Computed values

ordered W0.6Mo0.4Ru (P4/mmm) | HSE06 (remark: doubtful: it includes the strain energy of another functional's geometry) | formation energy from the elements: 0.1 eV/atom
C8H6Br2N2 (Pca21) | rev-vdW-DF2 (remark: doubtful: it includes the strain energy of another functional's geometry) | formation energy from the elements: -0.1 eV/atom
V4Zn4Co (I4/mmm) | LDA (remark: doubtful: it includes the strain energy of another functional's geometry) | formation energy from the elements: 0.0 eV/atom
TaMoN2 (Pmma) | TM | formation energy from the elements: -0.7 eV/atom
ordered SrTe0.75S0.25 (Pm-3m) | LDA (remark: doubtful: it includes the strain energy of another functional's geometry) | formation energy from the elements: -1.8 eV/atom
Sr2CoB2O6 (C2/m) | r²SCAN | formation energy from the elements: -2.7 eV/atom
VRuCoAl (P4mm) | AM05 (remark: doubtful: it includes the strain energy of another functional's geometry) | formation energy from the elements: -0.5 eV/atom
Ag6CdGa (P4/mmm) | vdW-DF3-opt2 | formation energy from the elements: 0.0 eV/atom
MnFe3PtNi (Pm) | PBEsol | formation energy from the elements: 0.0 eV/atom
Ca6Al2O (Fm-3m) | r²SCAN | formation energy from the elements: -0.8 eV/atom
Cs2CrF4 (I4/mmm) | HSE06 (remark: not the ground state) | formation energy from the elements: -2.8 eV/atom
MgHfO3 (P4mm) | SevenNet-0 (machine-learned potential) | formation energy from the elements: -2.9 eV/atom
Hf2CoNiSi4 (Pm) | r²SCAN | formation energy from the elements: -0.6 eV/atom
ReSTe (P-6m2) | rev-vdW-DF2 | formation energy from the elements: 0.0 eV/atom
MgLaNi2P2 (P-3m1) | r²SCAN | formation energy from the elements: -1.0 eV/atom
TaSn2S3Se3 (P3m1) | LDA (remark: doubtful: it includes the strain energy of another functional's geometry) | formation energy from the elements: -0.6 eV/atom
IrCu15 (P-6m2) | HSE06 | formation energy from the elements: 0.0 eV/atom
HfNi7 (P-6m2) | vdW-DF2 (remark: doubtful: it includes the strain energy of another functional's geometry) | formation energy from the elements: -0.1 eV/atom
ScRuIn5 (P4/mmm) | vdW-DF2 | formation energy from the elements: 0.0 eV/atom
NaAg2TlSe2 (P-3m1) | r²SCAN | formation energy from the elements: -0.5 eV/atom
Ti5Fe (C2/m) | r²SCAN (remark: doubtful: it includes the strain energy of another functional's geometry) | formation energy from the elements: 0.0 eV/atom
YSc2In2N5 (I4/mmm) | r²SCAN | formation energy from the elements: -1.2 eV/atom
W2Sn2S5Se3 (P3m1) | r2SCAN+rVV10 | formation energy from the elements: -0.4 eV/atom
Sc4H11F (Cm) | AM05 (remark: doubtful: it includes the strain energy of another functional's geometry) | formation energy from the elements: -0.8 eV/atom
CrCoPt6 (P4mm) | r²SCAN | formation energy from the elements: -0.2 eV/atom
C2H4O2SSe (Pc) | PBEsol (remark: doubtful: it includes the strain energy of another functional's geometry) | formation energy from the elements: -0.3 eV/atom
VRu7 (P-6m2) | optB86b-vdW (remark: doubtful: it includes the strain energy of another functional's geometry) | formation energy from the elements: -0.1 eV/atom
BeCd6S7 (R3) | PBEsol | formation energy from the elements: -0.7 eV/atom
AcLaTl2Te3Se (P1) | PBEsol | formation energy from the elements: -1.1 eV/atom
Ag3VS3Te (R3m) | HSE06 | formation energy from the elements: -0.4 eV/atom
Nb5Mo3 (P4/mmm) | r2SCAN+rVV10 (remark: doubtful: it includes the strain energy of another functional's geometry) | formation energy from the elements: -0.1 eV/atom
PICl6 (P-421m) | rev-vdW-DF2 | formation energy from the elements: -0.7 eV/atom